Calculated properties

According to GGA-PBE, Cu (space group Fm-3m) (+1% uniaxial strain along [111]) has a DOS near EF (about ±0.2 eV) of 0.293 states/eV per atom, an average electron speed at the Fermi level of 11.26 10⁵ m/s, a direction-averaged ωp of 9.077 eV, a bare in-plane plasma frequency ωp,ab of 9.086 eV, an unscreened plasma frequency along c of 9.061 eV and a mean ρ0 × λ over crystal directions of 6.773 10⁻¹⁶ Ω m². In the lab, unstrained Cu (Fm-3m) shows a plasma energy of 8.88 eV (Drude fit to measured dielectric function), a plasma energy of 9.3 eV (optical constants) and a plasma energy of 9.3 eV (bulk, Drude parameter).

At the GGA-PBE level, Ge2SiC (space group P-4m2) ((001) in-plane biaxial strain of +3%) shows a DOS near EF (about ±0.2 eV) of 0.062 states/eV per atom, an E(ε) − E(0) of 17.11 meV/atom and an average in-plane stress (σxx + σyy)/2 (tensile > 0) of 5.232 GPa.

According to r²SCAN, B2 AgMg (space group Pm-3m) ((110)-plane biaxial strain: +2.4%, cell clamped out of plane) has a DOS near EF (about ±0.2 eV) of 0.276 states/eV per atom, an average electron speed at the Fermi level of 13.16 10⁵ m/s, a direction-averaged ωp of 8.489 eV, a mean ρ0 × λ over crystal directions of 9.481 10⁻¹⁶ Ω m² and an average in-plane stress (σxx + σyy)/2 (tensile > 0) of 3.544 GPa.

According to r²SCAN, TaSiB2 (space group R-3m) (in the TaSiC2 lattice) has a DOS near EF (about ±0.2 eV) of 0.446 states/eV per atom, an average electron speed at the Fermi level of 6.444 10⁵ m/s, a direction-averaged ωp of 7.687 eV, a bare in-plane plasma frequency ωp,ab of 7.787 eV, an unscreened plasma frequency along c of 7.484 eV and a mean ρ0 × λ over crystal directions of 6.126 10⁻¹⁶ Ω m².

According to GGA-PBEsol, Al3NiPtRh (space group P4mm) has a DOS near EF (about ±0.2 eV) of 0.369 states/eV per atom, a Hill shear modulus of 67.01 GPa, a Hill-averaged Young's modulus of 180.3 GPa, a C11 of 250.8 GPa, a C12 of 154.8 GPa and a C13 of 178.8 GPa.

According to GGA-PBEsol, ZrHfGeSi (space group P4/mmm) has a DOS near EF (about ±0.2 eV) of 0.244 states/eV per atom, an average electron speed at the Fermi level of 4.070 10⁵ m/s, a Hill shear modulus of 48.92 GPa, a Hill-averaged Young's modulus of 129.6 GPa, a C11 of 188.0 GPa and a C12 of 144.3 GPa.

According to r²SCAN, Cu3Au-type Pt3Sc has a DOS near EF (about ±0.2 eV) of 0.661 states/eV per atom.

At the BLYP level, SnInAuPd2 (space group P3m1) shows a DOS near EF (about ±0.2 eV) of 0.482 states/eV per atom.

According to WC, WTiN2 (space group P-6m2) has a DOS near EF (about ±0.2 eV) of 0.223 states/eV per atom and an average electron speed at the Fermi level of 2.398 10⁵ m/s.

At the WC level, NaAlSi (space group P4/nmm) (at 4 GPa) shows a DOS near EF (about ±0.2 eV) of 0.147 states/eV per atom.

According to GGA-PBEsol, Pd2CaSi2 (space group I4/mmm) has a DOS near EF (about ±0.2 eV) of 0.520 states/eV per atom, a Hill shear modulus of 46.45 GPa, a Hill-averaged Young's modulus of 123.1 GPa, a C11 of 173.5 GPa, a C12 of 69.47 GPa and a C13 of 96.87 GPa.

According to RPBE, CdBa (space group Pm-3m) has a DOS near EF (about ±0.2 eV) of 0.800 states/eV per atom, an average electron speed at the Fermi level of 5.612 10⁵ m/s, a direction-averaged ωp of 4.178 eV and a mean ρ0 × λ over crystal directions of 17.64 10⁻¹⁶ Ω m².